DFT results

r²SCAN + SOC run on K2MgCl4 [I4/mmm], electrons finished: thermoelectric power (TEP) at 900 K with doping of 1e+18 per cubic centimetre = -526 μV K⁻¹, thermoelectric power (TEP) at 900 K with doping of 1e+19 per cubic centimetre = -330 μV K⁻¹, thermoelectric power (TEP) at 900 K with doping of 1e+20 per cubic centimetre = -149 μV K⁻¹